Computed values

Q: What does hybrid DFT (HSE06) give for ScCu2 (space group I4/mmm) (remark: not checked against measurements)?
A: The ballistic conductance per area (across the (001) plane) is 0.472 ×10¹⁵ S/m², the ballistic conductance per area (across the (100) plane) is 0.517 ×10¹⁵ S/m², the ballistic conductance per area (across the (110) plane) is 0.562 ×10¹⁵ S/m², the ballistic conductance per area (across the (101) plane) is 0.526 ×10¹⁵ S/m², the ballistic conductance per area (across the (111) plane) is 0.556 ×10¹⁵ S/m² and the ballistic conductance per area (mean over all planes) is 0.530 ×10¹⁵ S/m².

Task: estimate the hybrid DFT (HSE06) result for interstitial H in zinc-blende GaSb (space group F-43m) (in its lowest form at each charge) (remark: not checked against measurements).
Answer: change in formation energy at a hydrostatic volume change of -1.5% (charge +1, Fermi level at the valence band top) 82 meV, change in formation energy at a hydrostatic volume change of +1.5% (charge +1, Fermi level at the valence band top) -78 meV, change in formation energy at -2% biaxial strain in the (001) plane in the most favourable orientation (charge +1, Fermi level at the valence band top) 202 meV, change in formation energy at +2% biaxial strain in the (001) plane in the most favourable orientation (charge +1, Fermi level at the valence band top) 17 meV, change in formation energy at -1% strain under uniaxial stress along [110] in the most favourable orientation (charge +1, Fermi level at the valence band top) 81 meV and change in formation energy at +1% strain under uniaxial stress along [110] in the most favourable orientation (charge +1, Fermi level at the valence band top) -7 meV

Q: What does HSE06 on r2SCAN geometries give for an O atom (bonded to 3 In and 1 Ga; 2.48 Å from the defect) at interstitial H (charge -1; as H on metal; nearest metals In at 1.8 Å, In at 1.9 Å, Ga at 2.8 Å, Ga at 3.2 Å and In at 3.5 Å) in a-InGaO (In:Ga = 3:1) (remark: such values missed their lab check; a learned potential made the glass; usually not the lowest form at this charge)?
A: The quadrupole coupling C_Q of ¹⁷O is 2.48 MHz.

Q: What does DFT (r2SCAN) give for antipolar orthorhombic (Pbca) Hf0.5Zr0.5O2 with Ga on 6.25% of the cation sites, Sc on 6.25% of the cation sites and compensating vacancies on 3.12% of the O sites (stress-free, one quasi-random Hf14Zr14Ga2Sc2O62 cell) (remark: not checked against measurements; a more distorted form of the stress-free polar phase is lower)?
A: The energy relative to the polar Pca21 phase is -6.0 meV per formula unit.